DFT results

Compound  Symmetry  Theory  Volume per atom [A^3/atom]
Ga2Al2PAs3  R3m  DFT-PBEsol  22